Simulation summary

[GFN1-xTB (tight binding)] monoclinic C2GeSi (Cm, no. 8) (remark: doubtful: it includes the strain energy of another functional's geometry): mixing energy relative to SiC and GeC in the P63mc structure = -87.57 meV per atom